DFT results

Calculations on dissociative electron capture by gaseous NbO(OH) to give Nb(OH)⁻ and atomic oxygen with CCSD(T)//ωB97X-D3(BJ) (remark: not checked against measurements; some of this molecule's thresholds have a large triples correction) yield a thermochemical threshold energy at 0 K of 6.76 eV.